Computed values

elemental selenium (Se) in P3121, (0001) in-plane biaxial strain of +1.5%; PBE+D3(BJ); strain normal to the (0001) plane -0.768 %
AlB2-type LuB2 in P6/mmm, -1.5% biaxial strain in the (0001) plane; r2SCAN; strain normal to the (0001) plane 0.621 %
β-chromium heminitride in P-31m, (0001) in-plane biaxial strain of -0.75%; PBEsol; strain normal to the (0001) plane 0.856 %
In2GaAlO6 in P-6m2, (0001) in-plane biaxial strain of +2.4%; PBEsol; strain normal to the (0001) plane -2.243 %
In3GaP3As in R3m, (0001) in-plane biaxial strain of -2%; PBEsol; strain normal to the (0001) plane 1.179 %
ScIn2GaO6 in R3, (0001) in-plane biaxial strain of -1.5%; PBE; strain normal to the (0001) plane 1.388 %
PbSnSbCl in R3m, (0001) in-plane biaxial strain of +1%; PBEsol; strain normal to the (0001) plane -1.440 %
SrMn2As2 in P-3m1, +2% biaxial strain in the (0001) plane; PBEsol (remark: not the ground state); strain normal to the (0001) plane -1.108 %
AlB2-type yttrium disilicide, (0001) in-plane biaxial strain of +1%; PBEsol; strain normal to the (0001) plane -0.677 %
wurtzite aluminium nitride, (0001) in-plane biaxial strain of -0.75%; PBEsol; strain normal to the (0001) plane 0.443 %
Ga2Al3PSb4 in R3m, (0001) in-plane biaxial strain of -1%; r2SCAN; strain normal to the (0001) plane 0.504 %
YSeH in P-6m2, +0.5% biaxial strain in the (0001) plane; PBE; strain normal to the (0001) plane -0.188 %
LaBiAl2O6 in R32, -0.75% biaxial strain in the (0001) plane; PBE; strain normal to the (0001) plane 0.367 %
Nb3V3Sn2 in R32, +0.8% biaxial strain in the (0001) plane; LDA; strain normal to the (0001) plane -0.955 %
InScN2 in P3m1, (0001) in-plane biaxial strain of +1%; PBEsol; strain normal to the (0001) plane -1.425 %
CdI2-type MgI2 in P-3m1, -1.2% biaxial strain in the (0001) plane; PBE+D3(BJ); strain normal to the (0001) plane 0.650 %
Zr3Mo3Bi2 in R32, (0001) in-plane biaxial strain of -1%; PBE; strain normal to the (0001) plane 1.234 %
C14 Laves phase NbFe2 in P63/mmc, +2% biaxial strain in the (0001) plane; PBE; strain normal to the (0001) plane -1.334 %
ZrTa4C5 in R-3m, (0001) in-plane biaxial strain of -1.5%; PBEsol; strain normal to the (0001) plane 1.145 %
InGaNSb in P3m1, (0001) in-plane biaxial strain of -3%; PBEsol; strain normal to the (0001) plane 2.765 %
WMoS3Se in P3m1, (0001) in-plane biaxial strain of +1%; PBE+D3(BJ); strain normal to the (0001) plane -0.336 %
Ta5Al2C3 in R-3m, (0001) in-plane biaxial strain of -1%; PBE; strain normal to the (0001) plane 0.690 %
NbMoS2Se2 in P-6m2, (0001) in-plane biaxial strain of +3%; PBE+D3(BJ); strain normal to the (0001) plane -1.119 %
HfWTi3C5 in R3m, (0001) in-plane biaxial strain of -1%; PBE; strain normal to the (0001) plane 0.599 %